| compound | symmetry | method | calculated band gap with spin-orbit coupling [eV] |
|---|---|---|---|
| monoclinic BiY4PTe2 | P2/m, monoclinic | r2SCAN+rVV10 | 0.00 |